Formula, Case, Method, Remark, Result
Cl substituting Si at the Σ3 (112)[1-10] symmetric tilt GB in Fm3̄m fluorite CoSi2, "substitutional at the most compressed Si site, one solute per 1.04 nm²", r²SCAN, not checked against measurements, segregation energy relative to a substitutional site in bulk CoSi2 (negative = favorable segregation) -0.32 eV
Ru_Co substitutional defect at the coincidence interface of CoSi2(111) terminated by Si and two graphene layers, "1 solute per 1.10 nm², 3:7 surface-cell coincidence, twist 10.9°, graphene strain 0.1% and 0.1%", r2SCAN+rVV10, "not checked against measurements; an idealized interface, with no sites tried inside the graphene", "solute binding energy at the most stable site relative to a substitutional site in bulk CoSi2, negative if bound -0.50 eV"